DFT results

AlCuGaN₄P (I-4) was studied in r²SCAN, where its shear modulus G equals 116 GPa and its tensile modulus equals 296 GPa. Within r²SCAN, Co₂NbSi (Cmc2₁) is found to have a max. atomic moment of 1.18 μB, a saturation magnetic polarisation J_s of 0.00 T, a spin polarization ratio at the Fermi energy (absolute value) of 0.00 % and a ferromagnetic stabilization energy relative to the lowest competing magnetic order of -15 meV per magnetic atom. Within PBEsol, Mn₄NTi₄ (R-3m) (remark: the magnetic order is undecided) is found to have a total magnetic moment per atom of 0.18 μB per atom. BaMo₂O₇ (P2₁/c) was studied in r²SCAN, where its calculated E_g (direct) equals 3.53 eV. CrNbO₅ (P-1) was studied in r2SCAN+U+rVV10 (remark: the magnetic order is undecided), where its max. atomic moment equals 1.93 μB, its saturation magnetic polarisation J_s equals 0.13 T and its ferromagnetic stabilization energy relative to the lowest competing magnetic order equals 0.0 meV per magnetic atom. The (210) facet of AsHgNa (Pnma) was studied in r²SCAN, where its specific surface energy equals 0.35 J m⁻². Ba₂GeP₄Si (P1) was studied in r²SCAN, where its V/N equals 26.2 Å3/atom. Within HSE06, BCu₂GaS₄ (I-42m) is found to have a calculated band gap of 1.90 eV. Fe11O16 (P2/m) was studied in r2SCAN+U, where its calculated band gap equals 0.69 eV. The (10-1) facet of Al₅Be₂GaN₁₀Si₂ (P2₁) was studied in r²SCAN, where its E_vac − E_VBM equals 5.68 eV. Within r²SCAN, O₂TlZr₂ (I4/mmm) is found to have a ΔE_f of -2.23 eV per atom. Within r2SCAN+U+rVV10, MnO₆SnZn₂ (R3) is found to have a max. atomic moment of 2.65 μB, a saturation magnetic polarisation J_s of 0.33 T and a ferromagnetic stabilization energy relative to the lowest competing magnetic order of 1 meV per magnetic atom. Within r²SCAN, the (010) facet of BeCoW (Imma) is found to have a specific surface energy of 3.23 J m⁻². Within r²SCAN, Al₂FeTa (P-3m1) is found to have a ΔE_f of -0.15 eV per atom. Within r2SCAN+rVV10, NiTe₂Ti (P-3m1) is found to have a bulk modulus of 60 GPa. Within r²SCAN, the (101) facet of Co₂Si (I4/mcm) is found to have a work function of 4.60 eV.